## Rb2MoF8 (space group Pnma), (011) surface
HSE06, as a correction to r2SCAN+rVV10 results
remark: about 0.4 eV more on a face of like energy; the crystal distorts in a learned potential
ionisation energy by HSE06: 8.88 eV
electron affinity by HSE06 at the most stable face: 4.55 eV